Q: What does r2SCAN give for Ca3Ge2O7 [Cmc21]?
A: The calculated least direct gap is 3.61 eV.